Computed values

Formula	Symmetry	System	lab value	Theory	Remark	Result
L12 Ir3V	-	under 6 GPa	-	HSE12+SOC	without LO-TO splitting	ω_max(Γ) 206 cm^-1
SiTe2	Fd-3m, #227	-	-	MACE-MPA-0 (machine-learned potential)	without LO-TO splitting	ω_max(Γ) 288 cm^-1
ZrHfO4	Pmmn, #59	[010], [100] shear strain component = +2.25%	-	PET-MAD-S 1.6+D3(BJ) (machine-learned potential)	-	strain energy 3.164 meV per atom; shear stress 4.018 GPa
BiHgLiF6	P3, #143	uniaxially strained by +1% along [0001]	-	HISS	-	calculated bandgap energy 5.49 eV
AgF	P63/mmc	+2.4% biaxial strain in the (0001) plane	unstrained AgF (Fm-3m): band gap 2.8 eV	LDA	doubtful: it relaxed to a cell whose proportions differ from the given one's by over 8%	calculated bandgap energy 0.00 eV
Bi4RuMn	P2/m, #10	-	-	HSE06	not the ground state; doubtful: it includes the strain energy of another functional's geometry	formation enthalpy 0.11 eV atom⁻¹
B1 CdSe	-	-	CdSe (hexagonal, P63mc): band gap 1.74 eV	r²SCAN	doubtful: the gap is so narrow that the bands may be crossed or inverted	calculated bandgap energy 0.03 eV
Ni3N	P6322	-	-	AM05	without LO-TO splitting	ω_max(Γ) 649 cm^-1
V2IrC	R3m	+1% uniaxial strain along [11-20]	-	PBEsol	-	wavenumber of the lowest-lying optical phonon at the Brillouin zone centre (negative if imaginary) 113.5 cm^-1
NaHSe	P21/m, #11	-	-	PET-OMAD-S (machine-learned potential)	-	wavenumber of the lowest-lying optical phonon at the Brillouin zone centre (negative if imaginary) 41.26 cm^-1
Ni3Nb2Mg	P4/mmm, #123	under biaxial strain of +1.6% in the (001) plane	-	PBEsol+SOC	-	density of states within about 0.2 eV of the Fermi energy 0.795 states/eV per atom
AlPd3Ca2	R-3m, #166	-	-	PBEsol	-	bulk elastic modulus 97 GPa